Computed values

formula, symmetry, system, method, remark, result
ordered Zr0.75Ti0.25Se2, "Pmm2, no. 25", -, HSE03, "doubtful: differences from other cells or methods may come from unequal k-meshes, smearings or other settings", calculated band gap Eg 0.9 eV
MoSn3O8, Cmmm, "P substituting for O (site 1 of 3), 6.25% P", PBEsol, -, average DOS within approximately ±0.4 eV of the Fermi level 0.231 states/eV per atom; spin polarisation near the Fermi level 21.91 %; total spin magnetic moment of the cell 0.851 μ_B
Li2AuGa(110) surface, "F-43m, no. 216", film thickness 6.5 Å, PBEsol, -, calculated band gap Eg 0.0 eV
BaTiSO2, "P4/mmm, no. 123", -, TPSS, -, calculated band gap Eg 0.7 eV
Hf2SSeTe2, Cm, "As substituting for S (site 2 of 2), 1 in 4", PBE+D3(BJ), -, ΔE_sub 2.1 eV
RbTlO, "P4/nmm, no. 129", "Cl dopant on an O site, 1 in every 8 substituted", PBE+D4, "doubtful: the moment doesn't fit the electron count, so bands are partly filled on this k-mesh", total spin magnetic moment of the cell 0.546 μ_B; largest single-site spin moment (m_max) 0.109 μ_B
YIn2Cu3O6(010) surface, "C2/m, no. 12", film thickness 10.1 Å, PBEsol, -, calculated band gap Eg 0.9 eV
Fe4Co, "I4/m, no. 87", -, PET-OMat-S (machine-learned potential), -, volume per atom 12 Å^3/atom